Simulation summary

Formula  Space group  Case  Functional  Remark  Formation energy from the elements [eV per atom]
HfTi3Si8  Amm2  -  optB86b-vdW  doubtful: it includes the strain energy of another functional's geometry  -0.57
SnHfO4  P-4m2  -  BLYP  doubtful: it includes the strain energy of another functional's geometry  -2.45
ordered Ta0.25Nb0.75Bi  Pmm2  -  GGA-PBEsol  -  0.31
SrTiO2Se  Pmm2  -  r²SCAN  -  -2.61
NbZrHfSe6  -  2D slab  MACE-MPA-0 (machine-learned potential)  -  -1.14
Al5W3  P4/mmm  -  PET-OMAD-S (machine-learned potential)  -  0.03
ilmenite zinc metastannate  -  -  LDA  doubtful: it includes the strain energy of another functional's geometry  -1.81
Y2Sc2InN5  I4/mmm  -  PET-MAD-S 1.6 (machine-learned potential)  -  -1.63
PtFe2  P-3m1  -  SevenNet-l3i5 (machine-learned potential)  -  0.13
AgLiNa6S4  C2/m  -  GGA-PBE  -  -1.03
SnSi5Ge6  Pmm2  -  LDA  -  0.05
AlInYN3  C2/m  -  vdW-DF2  -  -0.94